DFT results

formula & symmetry & method & remark & magnetic moment [μB/atom] \\
\hline
AgNiPd2O6 & C2/m & r2SCAN meta-GGA & - & 0.00 \\
Hf2TiO6 & P42/mnm & r2SCANh & - & 0.00 \\
Dy2O2Te & I4/mmm & r2SCAN meta-GGA & 4f moments left out & 0.00 \\
Zr3ZnO & Imma & r2SCAN meta-GGA & - & 0.00 \\
Ag5Ba12K & Immm & r2SCAN meta-GGA & the magnetic order is undecided & 0.07 \\
Y5CSe4 & I4/m & rev-vdW-DF2 & - & 0.00 \\
Mg4SSe2Te & P-4m2 & r2SCAN meta-GGA & - & 0.00 \\
In3S2Se2 & Cm & r2SCAN+rVV10 & - & 0.00 \\
Li2Ni12Si7 & P-6 & r2SCAN meta-GGA & - & 0.00 \\
AgCd2AlSe4 & I-42m & r2SCAN meta-GGA & - & 0.00 \\
double perovskite O6SbScSr2 & P21/c & HSE06 hybrid DFT & - & 0.00 \\
CrCsLiO4 & F-43m & r2SCAN meta-GGA & - & 0.00 \\
GdTiSbO6 & P312 & r2SCAN+U & the magnetic order is undecided & 0.78 \\
Ag2La2Pd15 & R-3m & r2SCAN meta-GGA & - & 0.00 \\
Ga2InSb3 & Cc & HSE06+D3 & - & 0.00 \\
As2In2Rb & P63/mmc & r2SCAN+rVV10 & - & 0.00 \\
Rh3Al4 & R-3m & r2SCAN+D4 & - & 0.00 \\
Cd2PCl2 & P21/c & r2SCAN+rVV10 & - & 0.00 \\
SSe3Y3 & I4132 & r2SCAN meta-GGA & - & 0.00 \\
IrOY3 & Cmcm & vdW-DF-cx & - & 0.00 \\
BiSb & R3m & r2SCAN+D4 & - & 0.00 \\
O10Sn3Ti2 & Cmmm & r2SCAN meta-GGA & - & 0.00 \\
Ca4LaTe5 & I4/mmm & r2SCAN+rVV10 & - & 0.00 \\
S5Sb2Te & Cmcm & r2SCAN+D4 & - & 0.00 \\